DFT results

(100)-oriented AgPb2ClBr4 surface [C2/m], t_film = 5.9 Å by MS1 -> conduction band minimum below the vacuum level 3.5 eV